At the r²SCAN ΔSCF on r²SCAN+rVV10 geometries level, a surface Ru atom (bonded to 6 Al and 4 Ru, and to C of the adsorbate; 0.2 Å above the adsorbate-free surface's top heavy atom) beside reacted CF3 (split into CF (on Ru) and 2 × F (on Al and Ru)) on bare RuAl(110) (coverage 1.00 per nm²) (remark: its lab check passed, but had no case like this; other products may be lower) shows a core-level Ru 3d5/2 binding-energy shift (relative to the substrate's own line) of 1.26 eV, an initial-state part of the Ru 3d5/2 shift (relative to the substrate's own line) of 0.99 eV and a final-state (screening) part of the Ru 3d5/2 shift (relative to the substrate's own line) of 0.27 eV.